Task: estimate the r2SCAN shifted to the HSE06 gap result for CaPb₂UO₆ (P2₁/c).
Answer: energy at which direct absorption first reaches 1 per micrometre 3.45 eV, computed absorption edge offset above Eg 0.15 eV, energy at which direct absorption first reaches 10 per micrometre 4.41 eV, direct contribution to the absorption coefficient at 589 nm 0.00 per μm and ideal PCE at 0.5 μm absorber thickness (direct transitions only) 1.5 %